GaAl3N4 (space group P-42m), neutral Al vacancy (site 1 of 2), under -3% of biaxial strain in the (001) plane, 32-atom cell, from the pure elements / SevenNet-l3i5 (machine-learned potential) / defect formation energy 9.28 eV